Simulation summary

compound	system	method	remark	0 K thermochemical limit for the reaction [eV]
the gas-phase dissociative ionization e⁻ + SnMeCl → SnMe + Cl⁺ + 2 e⁻	-	ωB97M-V//ωB97X-D3(BJ)	not checked against measurements	16.98
the gas-phase dissociative electron attachment e⁻ + SnMe(NH2) → Sn(NH2)⁻ + CH3	-	CCSD(T)//ωB97X-D3(BJ)	not checked against measurements	1.87
gas-phase dissociative ionization e⁻ + Zr(NMe2)(OH) → Zr(NMe2)⁺ (rearranged) + OH + 2 e⁻	-	CCSD(T)//ωB97X-D3(BJ)	not checked against measurements; a ground state's spin is unsure	11.28
the gas-phase dissociative electron attachment e⁻ + Rh(thd)(CO) → Rh(CO) + thd⁻	thd: 2,2,6,6-tetramethyl-3,5-heptanedionato	PBE0-D3(BJ)//ωB97X-D3(BJ)	not checked against measurements	0.74
the gas-phase ion-pair formation e⁻ + HfH3Cl → HfH3⁺ + Cl⁻ + e⁻	-	PBE0-D3(BJ)//ωB97X-D3(BJ)	not checked against measurements	9.37
gas-phase dissociative ionization e⁻ + CrO2Me2 → Cr(O)Me2 + O⁺ + 2 e⁻	-	ωB97M-V//ωB97X-D3(BJ)	not checked against measurements; unsure, as CCSD(T) disagrees; the double hybrid and the other functionals disagree	18.40
gas-phase dissociative ionization e⁻ + HfBr(NMe2)3 → HfBr(NMe2)2⁺ + NMe2 + 2 e⁻	-	PBE0-D3(BJ)//ωB97X-D3(BJ)	not checked against measurements	10.02
the gas-phase dissociative electron attachment e⁻ + AlCl2(NSi2H6) → AlCl(NSi2H6) + Cl⁻	-	PBE0-D3(BJ)//ωB97X-D3(BJ)	not checked against measurements	1.39
H⁻ formation from gaseous SiH₂Cl₂ by electron-induced ion-pair dissociation, leaving SiHCl₂⁺	-	CCSD(T)//ωB97X-D3(BJ)	not checked against measurements	10.97
gas-phase dissociative electron attachment e⁻ + BH(NHMe)2 → BH(NHMe) + NHMe⁻	-	PBE0-D3(BJ)//ωB97X-D3(BJ)	not checked against measurements	4.82
Ti(OH)₂ + O⁻ channel of DEA to gaseous TiO(OH)₂	-	ωB97M-V//ωB97X-D3(BJ)	not checked against measurements; unsure, as CCSD(T) disagrees	5.17
TaCl(NH₂)⁻ formation by electron attachment to gas-phase TaCl₂(NH₂) with loss of a neutral chlorine atom	-	B2GP-PLYP-D3(BJ)//ωB97X-D3(BJ)	not checked against measurements; a ground state's spin is unsure	4.06
the gas-phase dissociative ionization e⁻ + ScCl3(AsH3) → ScCl2(AsH3) + Cl⁺ + 2 e⁻	-	CCSD(T)//ωB97X-D3(BJ)	not checked against measurements	18.41
gas-phase dissociative ionization e⁻ + HfI(NMe2) → HfI + NMe2⁺ + 2 e⁻	-	CCSD(T)//ωB97X-D3(BJ)	not checked against measurements; a ground state's spin is unsure; the ion is taken intact, though it has a lower isomer	13.19
gas-phase ion-pair formation e⁻ + YCl3(NHMe2) → YCl2(NHMe2)⁺ + Cl⁻ + e⁻	-	r²SCAN-D4//ωB97X-D3(BJ)	not checked against measurements	7.53
gas-phase ion-pair formation e⁻ + SnCl3(OiPr) → SnCl2(OiPr)⁺ + Cl⁻ + e⁻	-	B2GP-PLYP-D3(BJ)//ωB97X-D3(BJ)	not checked against measurements	8.09
dissociative ionization of gas-phase SiF₃ by electron impact to give SiF₂⁺ + F + 2e⁻	-	B2GP-PLYP-D3(BJ)//ωB97X-D3(BJ)	not checked against measurements	15.15
Cl⁻ formation from gaseous SiCl₂(NH₂) by electron-induced ion-pair dissociation, leaving SiCl(NH₂)⁺	-	B2GP-PLYP-D3(BJ)//ωB97X-D3(BJ)	not checked against measurements	8.06
gas-phase dissociative electron attachment e⁻ + Rh(iPr-amd)(CO)2 → Rh(CO)2 + iPr-amd⁻	iPr-amd: N,N'-diisopropylacetamidinato	ωB97M-V//ωB97X-D3(BJ)	not checked against measurements	2.05
the gas-phase dissociative electron attachment e⁻ + ZnEt(nPr) → ZnEt⁻ + nPr	-	ωB97M-V//ωB97X-D3(BJ)	not checked against measurements	2.08
dissociative ionization of gaseous SiCl(OSiH₃) by electron impact to give SiCl, rearranged SiH₃O⁺ and 2 outgoing electrons	-	B2GP-PLYP-D3(BJ)//ωB97X-D3(BJ)	not checked against measurements	11.63
gas-phase ion-pair formation e⁻ + HfCpBr → HfCp⁺ + Br⁻ + e⁻	-	PBE0-D3(BJ)//ωB97X-D3(BJ)	not checked against measurements; a ground state's spin is unsure	7.46
gas-phase dissociative electron attachment e⁻ + MoCp(allyl)(CO)2 → Mo(allyl)(CO)2 + Cp⁻	-	PBE0-D3(BJ)//ωB97X-D3(BJ)	not checked against measurements; a ground state's spin is unsure	3.02
MoF₂⁻ formation by electron attachment to gas-phase MoSF₂ with loss of a neutral sulfur atom	-	r²SCAN-D4//ωB97X-D3(BJ)	not checked against measurements; a ground state's spin is unsure	3.51